First-principles data

tetragonal Ba3Mg2 (#123), (101)-oriented surface, d_slab = 8.4 Å; r²SCAN; surface energy per unit area 0.48 J/m2
orthorhombic In3Ga2As3Sb2 (#44), (100)-oriented surface, d_slab = 8.6 Å; r²SCAN; surface energy per unit area 0.47 J/m2
tetragonal CuAl8 (#139), (110)-oriented surface, d_slab = 11.9 Å; HISS (remark: doubtful: it includes the strain energy of another functional's geometry); surface energy per unit area 1.10 J/m2
tetragonal Ca2YAg (#99), (110)-oriented surface, d_slab = 7.7 Å; GGA-PBEsol; surface energy per unit area 0.69 J/m2
BaNiAuP (P4/nmm), (101) surface, 3.7 Å film; GGA-PBEsol; surface energy per unit area 0.81 J/m2
hexagonal Ti6MnP2 (#189), (10-10)-oriented surface, d_slab = 17.6 Å; PET-OMat-S (machine-learned potential); surface energy per unit area 1.66 J/m2
tetragonal IrCo2Ni2Al5 (#99), (110)-oriented surface, d_slab = 8.2 Å; r2SCAN+rVV10 (remark: doubtful: it includes the strain energy of another functional's geometry); surface energy per unit area 2.28 J/m2
tetragonal NbRu3 (#139), (100)-oriented surface, d_slab = 3.8 Å; r²SCAN; surface energy per unit area 2.81 J/m2
hexagonal ZrCu3 (#194), (0001)-oriented surface, d_slab = 8.4 Å; HSE (remark: doubtful: it includes the strain energy of another functional's geometry); surface energy per unit area 1.70 J/m2
CuGaTe2 (P3m1), (11-20) surface, 8.5 Å film; GGA-PBEsol; surface energy per unit area 0.29 J/m2
trigonal Rb2YScS4 (#164), (11-20)-oriented surface, d_slab = 9.8 Å; r2SCAN+D3(BJ)-ATM; surface energy per unit area 0.72 J/m2
tetragonal Ta5Nb3 (#123), (110)-oriented surface, d_slab = 4.6 Å; HSE (remark: doubtful: it includes the strain energy of another functional's geometry); surface energy per unit area 2.45 J/m2